* Bi3TeSe2 [P3m1]: GFN1-xTB (tight binding) Hill shear modulus 18.35 GPa, Hill-averaged Young's modulus 50.37 GPa, C11 98.70 GPa, C12 49.29 GPa, C13 56.71 GPa, C33 74.99 GPa
* orthorhombic SnZn2Mg2SiO8 [Imm2]: rigid-ion Morse (force field) Hill shear modulus 52.45 GPa, Hill-averaged Young's modulus 141.0 GPa, maximum phonon frequency at Γ (simulation cell) 905.5 cm^-1, mixing enthalpy with respect to F-43m Mg4SnSiO8 and F-43m Zn4SnSiO8 0.521 meV atom⁻¹, Hill-averaged Poisson ratio 0.344, polycrystalline P-wave velocity 6.592 km/s
* monoclinic NbTaY2O8 [P2]: MACE-MPA-0 (machine-learned potential) Hill shear modulus 61.53 GPa, Hill-averaged Young's modulus 160.7 GPa, maximum phonon frequency at Γ (simulation cell) 766.3 cm^-1, mixing enthalpy with respect to P2/c YNbO4 and P2/c YTaO4 0.511 meV atom⁻¹, Hill-averaged Poisson ratio 0.306, polycrystalline P-wave velocity 5.904 km/s
* trigonal Sn4Cu3Au [P-3m1]: SevenNet-l3i5 (machine-learned potential) Hill shear modulus 18.26 GPa, Hill-averaged Young's modulus 50.60 GPa, C11 90.82 GPa, C12 69.03 GPa, C13 58.47 GPa, C33 110.8 GPa
* rhombohedral Ga2In2Te3S [R3m]: MACE-MPA-0+D3(BJ) (machine-learned potential) Hill shear modulus 14.97 GPa, Hill-averaged Young's modulus 37.43 GPa, C11 56.63 GPa, C12 20.98 GPa, C13 11.39 GPa, C33 34.12 GPa
* hexagonal Al4P2S3 [P-6m2]: DFT (PBE) Hill shear modulus 21.34 GPa, Hill-averaged Young's modulus 58.77 GPa, C11 153.7 GPa, C12 79.52 GPa, C13 38.76 GPa, C33 115.5 GPa
* hexagonal Fe6As2P [P-6]: PET-OMat-S (machine-learned potential) Hill shear modulus 53.65 GPa, Hill-averaged Young's modulus 144.7 GPa, maximum phonon frequency at Γ (simulation cell) 388.5 cm^-1, mixing enthalpy with respect to P-62m Fe2P and P-62m Fe2As 13.39 meV atom⁻¹
* orthorhombic Ni2Pd3VSi3 [Amm2]: SevenNet-l3i5 (machine-learned potential) Hill shear modulus 41.18 GPa, Hill-averaged Young's modulus 114.9 GPa, Hill-averaged Poisson ratio 0.395, polycrystalline P-wave velocity 5.469 km/s, speed of sound (shear waves, polycrystal) 2.276 km/s, Debye temperature derived from elastic moduli 323.8 K
* tetragonal Sn2InAu [P4/mmm]: PET-OMat-S (machine-learned potential) Hill shear modulus 12.38 GPa, Hill-averaged Young's modulus 34.48 GPa, C11 65.76 GPa, C12 46.63 GPa, C13 47.21 GPa, C33 71.54 GPa
* Sn2Si3C2Ge3 [R3m]: PET-MAD-S 1.6 (machine-learned potential) Hill shear modulus 44.20 GPa, Hill-averaged Young's modulus 113.2 GPa, C11 134.3 GPa, C12 52.44 GPa, C13 53.93 GPa, C33 195.9 GPa
* cubic Ga4AsP3 [P-43m]: DFT-LDA Hill shear modulus 53.71 GPa, Hill-averaged Young's modulus 133.3 GPa, mixing enthalpy with respect to F-43m GaP and F-43m GaAs 6.723 meV atom⁻¹, Hill-averaged Poisson ratio 0.241, empirical Vickers hardness estimate 8.110 GPa, polycrystalline P-wave velocity 5.869 km/s
* orthorhombic Ga2In3P3As2 [Imm2]: SevenNet-0 (machine-learned potential) Hill shear modulus 25.17 GPa, Hill-averaged Young's modulus 65.61 GPa